First-principles data

1. Ir3In2Al in P4/mmm, +2.4% biaxial strain in the (001) plane: DFT (PBEsol) lowest Γ-point phonon frequency excluding acoustic modes (imaginary reported as negative) 63.10 cm⁻¹
2. AgInSn2 in P4/mmm, strained +4.5% in shear between [100] and [001]: HISS lowest Γ-point phonon frequency excluding acoustic modes (imaginary reported as negative) 23.15 cm⁻¹